[r²SCAN+rVV10] CaTlSeCl (R3m), on the lattice of CaTlSeBr: nearest-neighbor distance averaged over all atoms = 2.917 Å, mean distance between the chlorine site and the 3 closest atoms = 2.831 Å
[rev-vdW-DF2] TaIr (Pnma, orthorhombic): N(E) within ~0.2 eV of E_F = 0.521 states/eV per atom, total-energy difference E − E_P4/mmm = 25.64 meV/atom
[r²SCAN] CsGaSe2 (C2/c, monoclinic) (remark: without LO-TO splitting): top zone-centre optical mode = 288 cm^-1
[HSE06] RbKPdBrCl3 (Pm, monoclinic): heat of formation = -1.52 eV atom⁻¹